First-principles data

## CaPd8 (I4/mmm)
r2SCAN results
PDOS(EF) of calcium 3d orbitals per eV per atom of Ca: 0.071
PDOS(EF) of palladium 4d orbitals per eV per atom of Pd: 1.31